Computed values

Crystal  Symmetry  System  Method  Remark  Result
NiVP(110) surface  #62  outermost layer P, subsurface Ni  r²SCAN  -  work function φ 4.57 eV
Bi2CoO7S(010) surface  #57  outermost layer BiO, subsurface 2 O, from the bulk band edges  r²SCAN+U+rVV10  -  E_vac − E_VBM 5.44 eV
Ruddlesden-Popper Ti2Ca3O7  -  O interstitial (O_{i})  r²SCAN with HSE06 band edges  -  trap level E_t − E_v (+2/+1) 0.63 eV; trap depth E_c − E_t (+2/+1) 3.43 eV; trap level E_t − E_v (+1/0) 0.96 eV; trap depth E_c − E_t (+1/0) 3.10 eV; trap level E_t − E_v (0/-2) 2.69 eV; trap depth E_c − E_t (0/-2) 1.37 eV
polar orthorhombic HfO2  #29  Sr–Ta defect pair (SrHf–TaHf)  HSE  Sr_Hf–Ta_Hf(-7) may not be converged; some electrons of Sr_Hf–Ta_Hf(-7) may be the host's own; some electrons of Ta_Hf(-5) may be the host's own; Ta_Hf(-5) may not be converged  binding energy (Sr_{Hf}^-2 + Ta_{Hf}^-5 ⇌ (Sr_{Hf}–Ta_{Hf})^-7, positive if bound) -1.17 eV
AuTh(001) surface  #63  outermost layer AuTh, subsurface AuTh  r²SCAN  -  specific surface energy 1.32 J/m^2
Nb3AgO8  #72  Ag interstitial (Ag_{i}), in equilibrium with the phases into which the crystal would decompose  r²SCAN with HSE06 band edges  further charges may be stable  midgap formation energy 1.78 eV
Ta3LiO8(001) surface  #14  outermost layer O, subsurface O, from the bulk band edges  HSE  -  conduction band minimum below the vacuum level 5.01 eV
Sc3AsTe3(11-20) surface  #176  outermost layer half a plane of As, subsurface Sc  r²SCAN+rVV10  -  specific surface energy 0.69 J/m^2
ZnSc2S4  Fd-3m  interstitial H, in the growth that favours it most  r²SCAN with HSE06 band edges  -  defect formation energy ΔH_D,q (q = +1, E_F = E_V) 0.26 eV; defect formation energy ΔH_D,q (q = 0, E_F = E_V) 1.81 eV; defect formation energy ΔH_D,q (q = -1, E_F = E_V) 3.50 eV
BiMgBaF  #129  antisite Ba on the Mg sublattice (BaMg), in the growth that favours it most  r²SCAN+rVV10 with HSE06 band edges  -  midgap formation energy 2.30 eV
ordered In1.5Al0.5O3  #148  In vacancy (VIn)  r²SCAN with HSE06 band edges  -  no-phonon line energy for electron trapping by the defect in charge state -2 1.17 eV; relaxation energy for electron capture in charge state -2 1.06 eV; average phonon energy for electron capture in charge state -2 57 meV; Huang–Rhys factor S (lower bound, electron capture, q = -2) 18.7; classical barrier for nonradiative electron capture in the -2 charge state 0.00 eV
ordered ZnSe0.25S0.75  #215  N substitutional on S (NS)  r²SCAN with HSE06 band edges  -  number of unpaired spins in charge state 0 1; number of unpaired spins in charge state -1 0.00
CaCu5  P6/mmm  (10-11) surface, ending in Cu over Cu and Cu  r²SCAN  -  work function φ 4.24 eV
ZnSeO3(100) surface  #61  outermost layer O, subsurface Se  r²SCAN  -  outward shift δz of outer O atoms with respect to mid-slab 0.00 angstrom
wurtzite-derived Mg2SbN3  #36  C substitutional on N (CN), site 4a at 0 0.35 0.88  r²SCAN with HSE06 band edges  further charges may be stable  300 K emission peak width (FWHM) for capture of a VBM hole by the -1 charge state 0.42 eV
orthorhombic Ca2Si(101) surface  #62  outermost layer CaSi, subsurface Ca  r²SCAN  -  outward shift δz of outer Ca atoms with respect to mid-slab 0.14 angstrom; outward shift δz of outer Si atoms with respect to mid-slab -0.25 angstrom
alpha-Al2O3  -  F–La defect pair (FO–LaAl)  PBE0  -  binding energy (F_{O}^+1 + La_{Al}^+1 ⇌ (F_{O}–La_{Al})^+2, positive if bound) 0.15 eV; binding energy (F_{O}^+1 + La_{Al}^0 ⇌ (F_{O}–La_{Al})^+1, positive if bound) 0.43 eV; binding energy (F_{O}^-1 + La_{Al}^0 ⇌ (F_{O}–La_{Al})^-1, positive if bound) 1.56 eV
Ba(BF4)2  C2/m  B vacancy  r²SCAN with HSE06 band edges  -  trap level E_t − E_v (+1/0) 2.55 eV; trap depth E_c − E_t (+1/0) 8.08 eV; trap level E_t − E_v (0/-1) 3.24 eV; trap depth E_c − E_t (0/-1) 7.39 eV; trap level E_t − E_v (-1/-2) 4.27 eV; trap depth E_c − E_t (-1/-2) 6.35 eV
Ag2MgF8  P21/c  (011) surface, ending in F over F (out of AgF), Ag (out of AgF), F and F  r²SCAN  -  outward shift δz of outer F atoms with respect to mid-slab -0.17 angstrom
Mg2C3(110) surface  #58  outermost layer Mg, subsurface C  r²SCAN  -  outward shift δz of outer Mg atoms with respect to mid-slab -0.19 angstrom
Y2SrSi3O10  #2  O vacancy (VO), site 2i at 0.03 0.71 0.04  r²SCAN with HSE06 band edges  -  number of unpaired spins in charge state +2 0.00; number of unpaired spins in charge state 0 0.00; number of unpaired spins in charge state -1 1; number of unpaired spins in charge state -2 0.00
GaInZnO4  #160  Ti substitutional on In (TiIn), in the growth that favours it most  r²SCAN with HSE06 band edges  further charges may be stable  defect formation energy ΔH_D,q (q = +1, E_F = E_V) -2.21 eV; defect formation energy ΔH_D,q (q = 0, E_F = E_V) 0.59 eV
Sn2Pt2Ba(001) surface  #11  outermost layer half a plane of Ba, subsurface Sn  r²SCAN  -  work function φ 1.93 eV
ordered Sn0.5Ge0.5O2  #65  Sn vacancy (VSn), in the growth that favours it most  r²SCAN with HSE06 band edges  -  defect formation energy ΔH_D,q (q = +4, E_F = E_V) 5.11 eV; defect formation energy ΔH_D,q (q = +3, E_F = E_V) 4.74 eV; defect formation energy ΔH_D,q (q = +1, E_F = E_V) 6.34 eV; defect formation energy ΔH_D,q (q = 0, E_F = E_V) 7.57 eV; defect formation energy ΔH_D,q (q = -1, E_F = E_V) 9.56 eV; defect formation energy ΔH_D,q (q = -3, E_F = E_V) 13.50 eV
ordered In0.5Ga0.5N  #122  Fe substitutional on Ga (FeGa)  r²SCAN with HSE06 band edges  -  number of unpaired spins in charge state +3 2; number of unpaired spins in charge state +2 3; number of unpaired spins in charge state +1 4; number of unpaired spins in charge state 0 5
SnCu4P10  #160  H at an interstitial site (H_{i})  r²SCAN with HSE06 band edges  -  trap level E_t − E_v (+1/0) 0.77 eV; trap depth E_c − E_t (+1/0) 0.27 eV; trap level E_t − E_v (0/-1) 0.93 eV; trap depth E_c − E_t (0/-1) 0.11 eV
LaAlO3  R-3c  Cu migration by the interstitial mechanism, rhombohedral, charge +2, unpaired electrons: 1  HSE  -  migration barrier for 3D diffusion 1.97 eV
Fe3LaBa2O9(10-11) surface  #164  outermost layer half a plane of FeO2, subsurface LaO, FeO2 and BaO, from the bulk band edges  r²SCAN  -  E_vac − E_VBM 4.73 eV
Al3BC3  P63cm  Si on B's site, site 4b at 1/3 2/3 0.26  r²SCAN with HSE06 band edges  further charges may be stable  no-phonon line energy for electron trapping by the defect in charge state +1 1.40 eV; relaxation energy for electron capture in charge state +1 1.08 eV; average phonon energy for electron capture in charge state +1 45 meV; Huang–Rhys factor S (lower bound, electron capture, q = +1) 23.7; classical barrier for nonradiative electron capture in the +1 charge state 0.02 eV
SrWO4  P4/nbm  interstitial Sr  r²SCAN with HSE06 band edges  further charges may be stable  trap level E_t − E_v (+2/+1) 3.63 eV; trap depth E_c − E_t (+2/+1) 1.71 eV
AgK2SbCl8  #2  -  r²SCAN+rVV10  -  ΔE_f -1.35 eV atom⁻¹
Pd4La3(11-20) surface  #148  outermost layer La, subsurface Pd and, on the other side, outermost layer 2 Pd, subsurface La  r²SCAN  -  mean E_surf 1.02 J/m^2; mean tensile surface stress τ (in-plane average) 0.8 N/m